At the HSE03 level, a (100) slab of Ga3AsSb2 [Imm2, orthorhombic] (8.6 Å film) shows an E_vac − E_VBM of 5.0 eV.

In the lab, GaP (F-43m) shows an ionisation energy of 6 eV (approximate). At the HSE06@PBE level, a (10-10) slab of wurtzite gallium(III) phosphide (6.6 Å film) shows an E_vac − E_VBM of 5.7 eV.